Calculated properties

[r2SCAN+rVV10 + transition-state theory with a kT/h prefactor] Si dangling bond with one Ge, one O and one Si neighbour near the interface of HfO2/SiO2 on (001)-oriented Si0.5Ge0.5 strained to Si, 0.4 Å into the Si0.5Ge0.5 from interface 4, the lower (001) face of Si0.5Ge0.5 against SiO2, total charge 0, reaction: Si• + H2O → Si-OH + H (remark: one path at one site in one model; the released atom ends up bonded, not free; more than one step, with one saddle converged; not checked against measurements): log10 of the ZPE-corrected forward rate constant in s⁻¹ at 125 °C = -1.9, log10 of the ZPE-corrected forward rate constant in s⁻¹ at 400 °C = 4.4, log10 of the reverse-reaction rate per second with zero-point vibrational energy correction, 125 °C = -5.6, log10 of the reverse-reaction rate per second with zero-point vibrational energy correction, 400 °C = 2.2
[rev-vdW-DF2] atomic H adsorbed on Si-terminated TaSi2(10-12) precovered with 7.9 CH3 per nm², 1.53 nm² cell (remark: this method missed its lab check on clean surfaces; the surface itself rearranges; the layer has a lower arrangement that the search missed): formation energy E_f with respect to gaseous H2 = -0.73 eV, ΔE_ads relative to the clean surface (positive = weaker adsorption) = -0.37 eV
[r2SCAN meta-GGA] amorphous InGaZnO_x (In/Ga/Zn molar ratio 5/1/6), O atom (bonded to 1 In and 3 Zn; 3.27 Å from the defect) at an O vacancy (charge +2; the missing O was bonded to 1 In and 3 Zn; nearest metals Zn at 2.2 Å, In at 2.3 Å, Zn at 2.3 Å, Zn at 2.9 Å and Zn at 3.7 Å) (remark: not checked against measurements; a learned potential made the glass; includes a lasting rearrangement of the glass; without the cell's charged background, about 0.2 eV higher per unit of positive charge; with the core hole its sign may differ): O 1s binding energy shift in the initial-state approximation, relative to the O mean in the pristine film = 0.11 eV, O 1s BE shift (initial state only, same atom, defective minus pristine) = 0.19 eV
[r2SCAN+rVV10//rev-vdW-DF2] the reaction AlH2(dmap)* → AlH2* + dmap* on Al/Cu-terminated θ-CuAl2(101), dmap: 1-dimethylamino-2-propoxide (remark: this method puts whole depositions too far uphill; a bond is so stretched that an adsorbate may be little more than its pieces): ΔE_r (each adsorbed species calculated separately) = 0.67 eV
[LC-ωPBE + transition-state theory with a kT/h prefactor] near-interface Ga dangling bond backed by three N, HfO2 on GaN(0001), 0.7 Å into the GaN from interface 1, the Ga face, (0001), of GaN against HfO2, total charge 0, reaction: Ga• + NH3 → Ga-NH2 + H (remark: one path at one site in one model; the released atom ends up bonded, not free; the path may cross electronic states; an end point may not be fully relaxed; may include a change elsewhere in the stack; more than one step, with one saddle converged; the products have a lower arrangement; the end differs between HSE06 and r2SCAN; not checked against measurements): log10 of the reverse-reaction rate per second with zero-point vibrational energy correction, 125 °C = 0.4, log10 of the reverse-reaction rate per second with zero-point vibrational energy correction, 400 °C = 5.7
[r2SCAN+rVV10] clean (-111)-oriented monoclinic HfO2 surface, Ta atom (bonded to 5 Cl, and to O of the surface) of intact adsorbed TaCl5, at a coverage of 0.76/nm²: minimum Ta–Cl bond length = 2.31 Å, Ta-Cl bond length (max) = 2.50 Å, Ta–O bond length to the surface = 1.88 Å, height above the topmost non-hydrogen atom of the adsorbate-free surface = 1.9 Å
[HSE06 hybrid DFT] hydrogen interstitial (H_i) in amorphous In-Ga oxide with In:Ga = 1:2, 7-site average, local environment 1 In + 1 Ga (remark: a learned potential made the glass; not checked against measurements; in r2SCAN it would probably ionise first at some sites; a larger cell would probably lower r2SCAN's barrier at some sites): lowest saddle-point energy relative to the metal-bound H state for a single hop to a hydroxyl, q = -1 = 1.39 eV
[DFT (PBEsol)] (Y + Cl)-doped rutile TiO2 (16-f.u. cell, 1 Ti replaced with Y, 1 O replaced with Cl), most stable configuration found, cell and ions fully relaxed, Cm symmetry, ideal rutile axes (a ≤ b) (remark: the same calculation in PBEsol on the r2SCAN+rVV10 structure missed its lab check; the rutile cell can't hold a distortion that may lower it): ε_∞ along a = 6.41, ε_∞ along b = 6.41, high-frequency relative permittivity parallel to the c axis = 7.75
[r2SCAN meta-GGA] amorphous InGaZnO_x (In/Ga/Zn molar ratio 1/1/2), O atom (bonded to 1 Ga and 2 Zn; 2.69 Å from the defect) at an O vacancy holding one H (charge -1; as H on metal; the missing O was bonded to 1 In, 1 Ga and 2 Zn; nearest metals In at 1.6 Å, Ga at 1.6 Å, Zn at 2.5 Å, Ga at 2.9 Å and Zn at 2.9 Å) (remark: such values missed their lab check; a learned potential made the glass; metals trap two of the electrons, and in HSE06 such forms are almost never as stable as charge +1): nuclear quadrupole coupling constant C_Q of ¹⁷O = -3.31 MHz, asymmetry parameter η of the electric field gradient tensor = 0.75
[r2SCAN meta-GGA] zinc-blende AlAs (F-43m), interstitial H next to interstitial H, charge 0, nearly D2d symmetry, local vibrational mode: the highest of 3, mainly a stretch of H-H: v = 0 → 1 transition wavenumber in this mode's one-dimensional anharmonic potential = 3628 1/cm, anharmonic wavenumber of the first overtone = 6921 1/cm, anharmonic fundamental ν_01 of the doubly deuterated isotopologue (both H → D) = 2634 1/cm, anharmonic H/D frequency ratio = 1.377, percentage change in wavenumber from harmonic to anharmonic = -8.1 %
[HSE06 on r2SCAN geometries] amorphous InGaZnO4 of low density (5.53 g/cm³), O atom (neighbours Zn at 1.87 Å (which has 3 O), Ga at 1.88 Å (4 O), In at 2.01 Å (5 O); 4.05 Å from the defect) at an O vacancy holding one H (charge 0; as H on metal; the missing O was bonded to 2 In, 1 Ga and 1 Zn; nearest metals Ga at 1.8 Å, In at 2.0 Å, In at 2.5 Å, Zn at 2.6 Å and In at 3.2 Å) (remark: not checked against measurements; a learned potential made the glass; this form is never the stable one in HSE06): isotropic ¹⁷O hyperfine constant a_iso = -39.6 MHz, ¹⁷O HFC tensor principal value of least magnitude = -27.1 MHz, intermediate-magnitude principal component of the oxygen-17 hyperfine interaction = -27.6 MHz, largest-magnitude principal value of the ¹⁷O hyperfine tensor = -64.2 MHz
[HISS] F-decorated regular Si-Si bond near the Si4O5N2/Si(001) interface, 0.1 angstroms inside the Si4O5N2 (amorphous) from interface 2 (remark: one site in one model; a lower state of another sort isn't counted; the defect moves or rebonds away from this site; includes a wider rearrangement of the stack; its depth differs with its charge; not checked against measurements): F binding energy with respect to the isolated atom, Fermi energy at the conduction-band edge of Si (positive if binding is favourable) = 4.16 eV
[ωB97X-D3(BJ)] gas-phase conversion of Sn(CH3)2(OH)2 to Sn(CH3)(OH)3 via protonolysis by H2O with release of CH4: first reactant's reacting Sn–C bond length = 2.11 Å, Mayer bond order of the first reactant's reacting tin–carbon bond = 1.05, q(Sn) (Hirshfeld, reactant 1) = 0.66 e, R_H–O (reacting bond in reactant 2) = 0.96 Å, second-reactant Mayer bond order for the H–O bond that undergoes reaction = 1.00
[G0W0@ωB97X-D3(BJ)//ωB97X-D3(BJ)] gaseous Si(OMe)3(Me-amd), name: (N,N'-dimethylacetamidinato)trimethoxysilane: vertical ionization energy from occupied level 13 (counted from the HOMO, degenerate levels as one) = 14.3 eV, vertical ionization energy from occupied level 14 (counted from the HOMO, degenerate levels as one) = 14.7 eV, vertical ionization energy from occupied level 15 (counted from the HOMO, degenerate levels as one) = 14.8 eV, vertical ionization energy from occupied level 16 (counted from the HOMO, degenerate levels as one) = 15.0 eV, vertical ionization energy from occupied level 17 (counted from the HOMO, degenerate levels as one) = 15.3 eV, vertical ionization energy from occupied level 18 (counted from the HOMO, degenerate levels as one) = 15.4 eV
[r2SCAN meta-GGA] interstitial H near the β-Ga2O3(-201)/a-Al2O3 interface, 0.2 Å into the β-Ga2O3 from interface 1, bonded to 1 O at charge +1, bonded to 3 Al at charge -1, Fermi level at the VBM of β-Ga2O3, against H2 molecules (remark: one site in one model; not checked against measurements): ΔH_f (q = +1) = -2.23 eV, ΔH_f (q = 0) = 2.63 eV, ΔH_f (q = -1) = 4.63 eV
[optB88-vdW//rev-vdW-DF2] atomic I on Pt(111) (remark: the same calculation in rev-vdW-DF2 missed its lab check): chemisorption or physisorption energy (negative if bound) = -2.88 eV, formation energy (reference species: HI(g), H2(g)) = -1.80 eV
[DFT (PBEsol)] cubic ScN (scandium nitride) (Fm-3m), sheared along [110] on (001), cell otherwise free to relax (remark: past the first instability in r2SCAN): true shear stress τ at γ = 21% = 27.7 GPa, true shear stress τ at γ = 24.5% = 28.9 GPa, true shear stress τ at γ = 28% = 28.7 GPa, true shear stress τ at γ = 31.5% = 27.2 GPa
[RPBE ΔSCF on r2SCAN+rVV10 geometries] bare Cu(111), C atom (bonded to O and 2 Co; one of 2 alike) of intact adsorbed Co2(CO)8, coverage 1.14 per nm² (remark: its lab check passed, but had no case like this; at best metastable, as a reacted form is lower): C 1s core-level binding energy relative to E_F (calibrated against one experimental peak) = 285.81 eV
[r2SCAN meta-GGA] amorphous InGaZnO_x (In/Ga/Zn molar ratio 2/3/1), In atom (with a share of the trapped electrons; neighbours O at 2.10, 2.13 and 2.16 Å; nearest metal Ga at 2.65 Å; 1.34 Å from the defect) at an O vacancy (charge 0; the missing O was bonded to 1 In and 2 Ga; nearest metals In at 1.3 Å, Ga at 1.8 Å, Ga at 2.4 Å, In at 3.3 Å and Zn at 3.5 Å) (remark: such values missed their lab check, which had only other elements; a learned potential made the glass; the sign means little, as η is near 1): ¹¹⁵In NMR quadrupolar coupling parameter C_Q = -283 MHz, asymmetry parameter η of the electric field gradient tensor = 0.98
[RPBE ΔSCF on r2SCAN+rVV10 geometries] bare CoSi2(111), ending in a Si-Co-Si trilayer, surface Co atom (bonded to 7 Si, and to C of the adsorbate; 0.5 Å below the adsorbate-free surface's top heavy atom) beside intact adsorbed Co2(CO)8, coverage 0.91 per nm² (remark: its lab check passed, but had no case like this; at best metastable, as a reacted form is lower): Co 2p3/2 BE shift from the substrate signal = 0.29 eV
[optB86b-vdW on r2SCAN geometries] Zr (P63/mmc), dissolved Pd (remark: the same calculation in r2SCAN missed its lab check): Q_int (equilibrium, from the most stable site) = 1.67 eV
[r2SCAN meta-GGA] cubic RuTi (Pm-3m), Cd diffusion by exchange with a vacancy, replacing ruthenium, with a ruthenium-site vacancy as its partner (remark: this method missed its lab check; an upper bound): diffusion activation energy at constant vacancy concentration = 4.03 eV
[r2SCAN on HSE06 geometries] monoclinic zirconium dioxide, pair made of a Ti dopant on a Zr site and an O-site vacancy, charge 0, spin 1, on the O site with 3 Zr at a mean 2.09 Å, about C1 symmetry, nucleus: O with 2 Zr at 2.03 to 2.09 Å and 1 Ti at 2.04 Å, 2.04 Å from the atom with the most spin: electric quadrupole interaction constant eQV_zz/h of O-17 = 0.99 MHz, spin density integrated over the atom's Voronoi cell = 0.028 electrons
[rev-vdW-DF2] step H2O2* → OOH* + H* on hfac-precovered Ir(111) (1.9 hfac/nm²), 1.61 nm² cell, hfac: hexafluoroacetylacetonate (remark: this method missed its lab check on clean surfaces' barriers; the barrier may be far too high, as the path may not begin at the reactant's lowest pose; only an estimate, as no saddle converged; a reactant or product has no intact minimum; the clean surface's cell may differ in width; further bonds break past the saddle): transition-state energy relative to that on the clean surface, both referenced to the gas phase = -0.12 eV